{"formula": "ScZn3", "sg": "Cmcm", "xc": "DFT-r2SCAN", "small-sphere absorption in water over the 400–700 nm range [μm²/μm³]": 17, "small-sphere absorption in water over the 700–1350 nm range [μm²/μm³]": 4.8}
{"formula": "BiIn3Se6", "sg": "P2_1/m", "xc": "r2SCAN+rVV10", "energy above the hull (EAH) [meV per atom]": 13, "cohesive energy (E_coh) [eV per atom]": 3.27, "calculated density [g cm⁻³]": 6.38, "SOC-corrected formation energy [eV per atom]": -0.575}